compound, space group, system, theory, remark, result
"F-doped β-Ga2O3 (C2/m, 2.78% of O sites substituted, 1.6×10²¹ cm⁻³)", -, "periodic neutral impurity centers of Cs symmetry, first shell of 3 Ga with 1 in tetrahedral coordination, pristine r2SCAN lattice vectors, non-SOC calculation", HSE06 on r2SCAN geometries, not checked against measurements, calculated Eg (undoped host) 4.149 eV
Al(CH3)(ads) on Al3Ta(110) with Al termination, -, -, RPBE//rev-vdW-DF2, the same calculation in rev-vdW-DF2 missed its lab check, "energy of formation from Al(s), CH4(g) and H2(g) 0.87 eV"
monoclinic HfO2(-111) with hydroxyl coverages of 2.3 OH/nm² (terminal) and 2.3 OH/nm² (bridging), -, "reaction O-Hf(C5H5)(NMe2)2* + O3 → O-Hf(NMe2)2(C5H5O3)* (oxidant's insertion; following O-H* + HfCp(NMe2)3 → O-Hf(C5H5)(NMe2)2* + HNMe2; the grafted Hf is bonded to two O of the surface), lateral cell area of 1.31 nm²", r2SCAN+rVV10, not checked against measurements; a barrierless path may exist; one determinant describes ozone poorly, activation barrier relative to the adsorbed state 0.26 eV; transition-state energy relative to the separated reactants -0.03 eV; activation energy of the reverse reaction 1.15 eV
"one W atom on free-standing monolayer 1H-MoS2 with a 21.8° tilt boundary of pentagons and heptagons, with Mo-Mo bonds", -, -, r2SCAN+rVV10, not checked against measurements; leaving the opening costs more, cross-layer diffusion barrier from the global-minimum site 0.66 eV
"antipolar orthorhombic (Pbca) ZrO2 with Y on 12.5% of the cation sites and compensating vacancies on 3.12% of the O sites, with the dopants filling adjacent cation planes in turn, normal to the polar phase's c axis", -, "relaxed lattice, Zr28Y4O62 simulation cell", r2SCAN+rVV10, -, CN_eff(Y) 6.7; average length of bonds to Y 2.290 Å; CN_eff(Zr) 6.6; average length of bonds to Zr 2.144 Å; CN_eff(O) 3.4; average length of bonds to O 2.156 Å
a-In–Ga–Zn–O with cation ratio In:Ga:Zn = 5:1:6, -, "O atom (bonded to 2 In and 1 Ga; 3.66 Å from the defect) at an O vacancy (charge +2; the missing O was bonded to 2 In and 1 Zn; nearest metals Zn at 2.1 Å, In at 2.4 Å, In at 2.4 Å, Zn at 3.0 Å and In at 3.3 Å)", HSE06 on r2SCAN geometries, such values missed their lab check; a learned potential made the glass; includes a lasting rearrangement of the glass, nuclear quadrupole coupling constant C_Q of ¹⁷O 4.29 MHz
bare Pt(111), -, "MoO2Cl2 adsorbed on a full inhibitor layer of bis(dimethylamino)dimethylsilane (bound by SiMe2(NMe2)2 → SiC6H17N2* + ½ H2; 1.2 per nm²), 1.67 nm² cell, gas at 10 Pa", transition-state theory on r2SCAN+rVV10, not checked against measurements; with estimated vibrations, "log10(equilibrium coverage) of the molecularly adsorbed species at 400 °C, as a fraction of sites and with reactions neglected -1.2"
substitutional Hf on the Zr site in freestanding 1T-ZrS2 monolayer, -, -, r2SCAN+rVV10, such values missed their lab check, (0/2+) level relative to the valence band maximum -0.45 eV; (0/2+) level's depth below the conduction band minimum 1.99 eV; charge-state transition energy E(+2/0) on the absolute vacuum scale -7.25 eV
"the aqueous conversion of [Ru(C7H4O3)(H2O)4]⁺ (octahedral, doublet, ligand bound by 1 carboxyl O and 1 phenolic O) to [Ru(C7H5O3)(OH)(H2O)3]⁺ (octahedral, doublet, ligand bound by 1 carboxyl O and 1 phenolic O, protonated at carboxyl O)", -, "balanced by liquid water; ligand, in any protonation state: salicylate", r2SCAN-D4/SMD//B3LYP-D4 with no outer waters, not checked against measurements, ΔG° at 25 °C 2.1 kJ/mol
self-trapped holes (a peroxide at charge +2) in amorphous In-Ga-Zn oxide (In:Ga:Zn = 1:1:4), -, "on atoms within a few Å of an O site at the top of the valence band, originally bonded to Zn at 1.93 Å, Zn at 1.98 Å, Zn at 2.00 Å, Zn at 2.04 Å, Fermi level at the conduction band minimum, against the perfect film", DD-PBE0, "a learned potential made the glass; not checked against measurements, and a related check on crystals missed; a single hole may be bound too weakly; one site in one model; a lower form of another sort isn't counted", formation energy of the defect in the +1 charge state 2.58 eV
intermetallic Ni2Al3 (10-12) surface, "P-3m1, no. 164", "outer planes as cut: AlNi/AlNi/Al/AlNi at depths of 0.0/0.5/1.3/2.0 Å, axes: 4.0 × 4.0 × 4.9 Å", r2SCAN+rVV10//rev-vdW-DF2, not checked against measurements, specific surface energy (at mid-range chemical potentials) 2.97 J m-2
RhSe2, Pnma, "r2SCAN structure, axes b < c < a", r2SCAN, "it has a gap, or nearly one, in some functional, so may be no metal", "ρ₀λ product along a (constant mean free path approximation) 119 ×10⁻¹⁶ Ω m²; resistivity–mean free path product for transport along b, constant-λ approximation 177 ×10⁻¹⁶ Ω m²; ρ₀λ product along c (constant mean free path approximation) 136 ×10⁻¹⁶ Ω m²; resistivity times electron mean free path (same λ for all states, from the directional mean of the conductivity) 140 ×10⁻¹⁶ Ω m²"
single Ti atom on free-standing monolayer 1H-MoS2 with a V_MoS6 vacancy complex (one Mo and its six S neighbours missing), -, transition state for permeation through the layer, r2SCAN+rVV10, the top is a crossing of two electronic states, "distance from the sheet's mid-plane 0.54 Å; Bader effective charge of Ti, positive for electron loss 1.13 e; Hirshfeld moment on Ti 0.89 Bohr magnetons; spin moment of the whole cell (N↑ − N↓) 0 Bohr magnetons; nearest-neighbor Ti–Mo distance 2.89 Å; deformation energy, E_def, of the 2D sheet 0.36 eV"
adsorbate-free (111) surface of CoSi2 with Si/Co/Si as its top three atomic layers, -, "N atom (bonded to 2 C and Si, and to Si of the surface) of intact adsorbed SiMe3(NMe2), at a coverage of 0.91/nm²", r2SCAN on r2SCAN+rVV10 geometries, -, "initial-state Bader charge of N (no core hole) -1.55 e; Bader charge on core-ionised N, counting the hole's positive charge -1.35 e; core-hole-induced increase in the adsorbate's Bader electron count (overestimates CT) 0.34"
gaseous Te(SiMe3)F, -, name: fluoro(trimethylsilyl)tellurium, ωB97X-D3(BJ), -, Hirshfeld charge on Te 0.11 e; Hirshfeld charge on the trimethylsilyl ligand 0.13 e; Hirshfeld charge on F -0.24 e
"OH-covered Cu2O(100) (5.6 bridging OH per nm²), a model for native Cu oxide", -, "reaction O-H* + RuCpEt(CO)2 → O-RuEt(CO)2* + CpH (RuCpEt(CO)2 = dicarbonyl(cyclopentadienyl)(ethyl)ruthenium), slab cell with a surface area of 1.43 nm²", r2SCAN+rVV10, -, atoms-in-molecules (AIM) charge of the reacting O atom at the transition state -1.11 e; atoms-in-molecules (AIM) charge of the reacting H atom at the transition state 0.35 e; atoms-in-molecules (AIM) charge of the reacting Ru atom at the transition state 1.00 e